Calculated properties

Task: estimate the PET-OMat-S (machine-learned potential) result for CsWSO$_{6}$ (P312, no. 149).
Answer: modulus of rigidity (Hill average) 23.50 GPa, polycrystalline Young's modulus (Hill) 62.68 GPa, elastic stiffness constant C$_{11}$ 168.2 GPa, elastic stiffness constant C$_{12}$ 109.6 GPa, elastic stiffness constant C$_{13}$ 14.04 GPa and elastic stiffness constant C$_{33}$ 64.95 GPa